Calculated properties

When the elementary step NHN* + * → N2* + H* on Ir(211) is calculated with optB88-vdW//rev-vdW-DF2 (remark: the same calculation in rev-vdW-DF2 missed its lab check), the activation energy from the adsorbed reactant is 0.89 eV.
When the reaction NiCp2* → Ni(Cp)* + (Cp)* on Ni-terminated δ-Ni2Si(100) (axes b < a < c) is calculated with r2SCAN+rVV10//rev-vdW-DF2 (remark: the same calculation in rev-vdW-DF2 missed its lab check; DFT didn't follow the whole path; the saddle is mainly another motion than the bond's breaking), the activation energy from the adsorbed reactant is 0.71 eV and the transition-state energy referenced to the vapor-phase reactant is -0.89 eV.
When the reaction CH3CH(CH3)O* → CH3C(CH3)O* + H* on Ni(111) is calculated with optB88-vdW//rev-vdW-DF2 (remark: the same calculation in rev-vdW-DF2 missed its lab check), the activation energy from the adsorbed reactant is 0.96 eV.
We ran r2SCAN+rVV10//rev-vdW-DF2 on C2H5_ads → CH3CH_ads + H_ads on silicon-terminated CoSi2(111) (remark: the same calculation in rev-vdW-DF2 missed its lab check) and found that its activation energy from the adsorbed reactant is 0.58 eV.
When CH3OH* dissociation to CH3O* + H* on CO/Rh(111) with 6.0 CO species/nm² (1.01 nm² cell) is calculated with optB88-vdW//rev-vdW-DF2 (remark: the same calculation in rev-vdW-DF2 missed its lab check on clean surfaces' barriers), the activation energy from the adsorbed reactant is 1.23 eV, the reverse activation barrier from the separately adsorbed products is 1.16 eV and the difference in gas-referenced transition-state energy between the covered and clean surfaces (covered − clean) is -0.07 eV.
When the reaction CH3OH* → CH3* + OH* on Si-terminated NbSi2(10-12) is calculated with optB88-vdW//rev-vdW-DF2 (remark: the same calculation in rev-vdW-DF2 missed its lab check; a structure isn't fully relaxed; a lower path, on which other bonds change too, may exist), the activation energy from the adsorbed reactant is 0.83 eV and the transition-state energy referenced to the vapor-phase reactant is 0.20 eV.
We ran optB88-vdW//rev-vdW-DF2 on the elementary step CHCHO* + * → C2H2* + O* on Cu(111) (remark: the same calculation in rev-vdW-DF2 missed its lab check) and found that its activation energy from the adsorbed reactant is 1.66 eV.
We ran optB88-vdW//rev-vdW-DF2 on the dissociation step *Ti(CH2)(CH3) → *Ti(CH3) + *CH2 on the (100) facet of TiN terminated by both N and Ti (remark: the same calculation in rev-vdW-DF2 missed its lab check) and found that its activation energy from the adsorbed reactant is 2.06 eV.
When the elementary step MoBr4* + * → MoBr3* + Br* on tetragonal MoSi2(112) with Si termination is calculated with rev-vdW-DF2 (remark: this method missed its lab check; it probably has a faster way to split), the activation energy from the adsorbed reactant is 0.05 eV and the transition-state energy referenced to the vapor-phase reactant is -2.93 eV.
When the elementary step AlCl2* + * → AlCl* + Cl* on W(110) is calculated with rev-vdW-DF2 (remark: this method missed its lab check; a pose with a barely broken bond is lower), the activation energy from the adsorbed reactant is 0.04 eV.
We ran rev-vdW-DF2 on MoCl(ads) → Mo(ads) + Cl(ads) on Si-covered Mo(110) (14.3 Si atoms/nm²) (1.12 nm² cell) (remark: this method missed its lab check on clean surfaces' barriers; the surface itself rearranges; the barrier may be too high, as the path starts above the reactants' lowest state) and found that its activation energy from the adsorbed reactant is 0.60 eV and its reverse activation barrier from the separately adsorbed products is 0.44 eV.
When the decomposition of adsorbed Ti(CH3C(CH2)CH3)I3 to adsorbed TiI3 and CH3C(CH2)CH3 on the aluminum-terminated (110) surface of γ-TiAl is calculated with rev-vdW-DF2 (remark: this method missed its lab check; only an estimate, as no saddle converged), the activation energy from the adsorbed reactant is 0.24 eV.
We ran r2SCAN+rVV10//rev-vdW-DF2 on the reaction Ta(NH3)I4* → Ta(NH2)(HI)I3* on N-terminated ε-TaN(10-11) (remark: the same calculation in rev-vdW-DF2 missed its lab check; only an estimate, as no saddle converged) and found that its activation energy from the adsorbed reactant is 2.11 eV.
We ran optB88-vdW//rev-vdW-DF2 on the reaction MoOCl* → MoO* + Cl* on Mo/N-terminated β-Mo2N(001) (remark: the same calculation in rev-vdW-DF2 missed its lab check; the saddle has no imaginary mode on a rigid slab) and found that its activation energy from the adsorbed reactant is 1.05 eV.
We ran optB88-vdW//rev-vdW-DF2 on the elementary step CHCHC* + * → CCHC* + H* on Co(0001) (remark: the same calculation in rev-vdW-DF2 missed its lab check) and found that its activation energy from the adsorbed reactant is 0.68 eV.
We ran optB88-vdW//rev-vdW-DF2 on the reaction AlHBr2* → AlBr2* + H* on Al-terminated Al3Ta(110) (remark: the same calculation in rev-vdW-DF2 missed its lab check; the top lies below the separated reactants or products) and found that its activation energy from the adsorbed reactant is 0.57 eV and its transition-state energy referenced to the vapor-phase reactant is -1.73 eV.
When the reaction HCOOH* → HCO* + OH* on Ru(0001) precovered with 1.3 (EtCp) per nm² (1.59 nm² cell) is calculated with RPBE//rev-vdW-DF2, the activation energy from the adsorbed reactant is 0.48 eV.
When the reaction Me-amd* → CH3NC(CH3)NCH2* + H* on Al/Ir-terminated IrAl(110) (Me-amd: N,N'-dimethylacetamidinate) is calculated with RPBE//rev-vdW-DF2, the activation energy from the adsorbed reactant is 0.83 eV.
When the transfer of one CH3CH(CH2)CH3 ligand from adsorbed Rh(CH3CH(CH2)CH3)Cl2 onto the Al/Rh-terminated RhAl(110) surface to leave adsorbed RhCl2 is calculated with r2SCAN+rVV10//rev-vdW-DF2 (remark: the same calculation in rev-vdW-DF2 missed its lab check), the activation energy from the adsorbed reactant is 0.81 eV.
When Ru(C2H5)Cl3_ads → Ru(C2H4)Cl3_ads + H_ads on aluminum-terminated RuAl(100) is calculated with r2SCAN+rVV10//rev-vdW-DF2 (remark: the same calculation in rev-vdW-DF2 missed its lab check), the activation energy from the adsorbed reactant is 1.61 eV.
We ran r2SCAN+rVV10//rev-vdW-DF2 on the dissociation AlH2(acac)* → AlH2* + acac* on the Al/Ni-terminated NiAl(110) surface (acac: acetylacetonate) (remark: the same calculation in rev-vdW-DF2 missed its lab check) and found that its activation energy from the adsorbed reactant is 1.69 eV and its transition-state energy referenced to the vapor-phase reactant is -0.70 eV.
We ran RPBE//rev-vdW-DF2 on the reaction SiH2Cl2* → SiH2Cl* + Cl* on Si-terminated C54-TiSi2(111) precovered with 10.3 Cl per nm² (1.36 nm² cell) (remark: the surface itself rearranges; the layer rearranges into a lower form than its reference; an adsorbed state may be short-lived; the layer has a lower arrangement that the search missed; counts from the reactant's rearranged layer; may include a further rebuilding of the surface; only an estimate, as no saddle converged; the reactant is unbound in this method, so this means little) and found that its activation energy from the adsorbed reactant is 4.10 eV.
We ran optB88-vdW//rev-vdW-DF2 on Al(CH3CH(CH2)CH3)(acac)* → Al(acac)* + CH3CH(CH2)CH3* on the Al/Sc-terminated Al3Sc(111) surface (acac: acetylacetonate) (remark: the same calculation in rev-vdW-DF2 missed its lab check) and found that its activation energy from the adsorbed reactant is 1.19 eV.
We ran r2SCAN+rVV10//rev-vdW-DF2 on cyclo[C(CH2CH3)(SiCl3)CHCHCHCH]* ⟶ cyclo[C(CH2CH3)(SiCl2)CHCHCHCH]* + Cl* on NiSi2(111) with Si termination (remark: the same calculation in rev-vdW-DF2 missed its lab check) and found that its activation energy from the adsorbed reactant is 1.43 eV and its transition-state energy referenced to the vapor-phase reactant is 0.36 eV.